First-principles data

1. LaNi2Au3 in P6/mmm, #191: r2SCAN wavelength (dip in reflectance) 390 nm, reflectance (dip in reflectance) 53 %
2. Y3IrAl3Sn2 in P-62m, #189: r2SCAN states at Fermi level with spin-orbit coupling 0.24 per eV per atom